Sb2SnTe4 in R-3m was studied in optB86b-vdW, where its vacuum level difference across the freestanding monolayer equals 0.00 eV.